Calculated properties

crystal, space group, case, functional, remark, result
LaTiAlGe2, I-4m2, "neutral Ti-on-Al antisite, 25-atom cell", r2SCAN+SOC, -, DOS near E_F (about ±0.4 eV) 0.696 states/eV per atom
Mg2Pd3Zn, P4/mmm, -, PET-OMat-S (machine-learned potential), without LO-TO splitting, ω_max(Γ) 278 cm^-1
LiH3O2, C2/m, "point defect V_{O}^0 (4-fold site), 48-atom supercell, referenced to the pure elements", rVV10, -, E_f 3.98 eV
SrPtIn, P213, "(001) surface plane, 10.5 Å thick film", DFT (LDA), doubtful: it includes the strain energy of another functional's geometry, E_surf 0.90 J/m^2